DFT results

Crystal & Symmetry & Case & expt. & Functional & Remark & Result \\
\hline
rhombohedral graphite (carbon) & - & - & C (diamond, Fd-3m): highest zone-centre phonon 1332 cm⁻¹ (single crystal, T2g, Raman) & r2SCAN+rVV10 & without LO-TO splitting & top optical phonon 1590 cm⁻¹ \\
orthorhombic VTiO$_4$ & Cmmm & (100) in-plane biaxial strain of -1.6% & - & PBE+U & - & density of states within about 0.2 eV of the Fermi level 0.368 states/eV per atom; spin polarisation near the Fermi level 100 %; largest spin moment on one atom 1.055 μB \\
tetragonal NbTa$_2$C$_2$Si & I4mm & - & - & r²SCAN & doubtful: it includes the strain energy of another functional's geometry & energy of formation -0.39 eV per atom \\
orthorhombic GeC$_2$O$_6$ & C222 & - & - & PW91 & - & calculated smallest direct gap 4.347 eV \\